First-principles data

HSE06 on r2SCAN+rVV10 geometries run on γ-InSe (R3m) with 3.12 % of the Se atoms substituted by P, i.e. 5.3×10²⁰ P per cm³, bulk van der Waals crystal, ordered neutral dopants on the site next to 3 In in the layer's lower half along z, lattice fixed at undoped-host r2SCAN+rVV10 values, 3m site, without spin-orbit coupling (remark: this method missed its lab check; another form is close in energy, and other methods may prefer it; the mass is rough, as the band is strongly mixed) finished: hole optical effective mass = 0.522 m₀, plasma energy E_p without background dielectric screening = 1.18 eV
HSE06 on r2SCAN geometries run on C-substituted BAs (F-43m, As-site dopant fraction 6.25%, dopant concentration 2.3×10²¹ cm⁻³), neutral dopants arranged periodically, fixed undoped r2SCAN cell, without spin-orbit interaction (remark: this method missed its lab check) finished: hole optical effective mass = 0.381 m₀, plasma energy E_p without background dielectric screening = 2.87 eV
DFT-r2SCAN run on crystalline InAlP2 (P-4m2) with 6.8×10²⁰ cm⁻³ of Cd impurities at 6.25% Al-site occupancy, ordered alloy, periodic dopants in charge state q = 0, undoped lattice parameters from r2SCAN, w/o SOC (remark: the same calculation in HSE06 missed its lab check) finished: hole optical effective mass = 0.714 m₀, plasma energy E_p without background dielectric screening = 1.15 eV
r2SCAN on r2SCAN+rVV10 geometries run on γ-InSe (R3m) with 2 % of the Se atoms substituted by As, i.e. 3.4×10²⁰ As per cm³, bulk van der Waals crystal, ordered neutral dopants on the site next to 3 In in the layer's lower half along z, lattice fixed at undoped-host r2SCAN+rVV10 values, 3m site, without spin-orbit coupling (remark: the same calculation in HSE06 missed its lab check; another form is close in energy, and other methods may prefer it) finished: hole optical effective mass = 0.495 m₀, plasma energy E_p without background dielectric screening = 0.972 eV
DFT-r2SCAN run on crystalline InAlP2 (P-4m2) with 3.4×10²⁰ cm⁻³ of Cd impurities at 3.12% In-site occupancy, ordered alloy, periodic dopants in charge state q = 0, undoped lattice parameters from r2SCAN, w/o SOC (remark: the same calculation in HSE06 missed its lab check; the mass is rough, as the band is strongly mixed) finished: hole optical effective mass = 0.620 m₀, plasma energy E_p without background dielectric screening = 0.870 eV
HSE06 on r2SCAN geometries run on cubic BN (F-43m) doped with C on 6.25% of the N sites (5.3×10²¹ cm⁻³), neutral dopants arranged periodically, fixed undoped r2SCAN cell, without spin-orbit interaction (remark: this method missed its lab check; the mass is rough, as the band is strongly mixed) finished: hole optical effective mass = 0.736 m₀, plasma energy E_p without background dielectric screening = 3.16 eV
TASK on r2SCAN geometries run on F-43m BAs containing 5.7×10²⁰ cm⁻³ of Be_B defects (1.56% of B sites), neutral dopants arranged periodically, fixed undoped r2SCAN cell, without spin-orbit interaction (remark: the same calculation in HSE06 missed its lab check) finished: hole optical effective mass = 0.298 m₀, plasma energy E_p without background dielectric screening = 1.62 eV